Computed values

1. InGaZnO4 (amorphous, low density, 5.24 g/cm³), In atom (bonded to 5 O at 2.02 to 2.53 Å), defect-free, quenched sample 3: HSE06 on r2SCAN geometries (remark: such values missed their lab check, which had only other elements; a learned potential made the glass) ¹¹⁵In quadrupolar coupling constant C_Q -417 MHz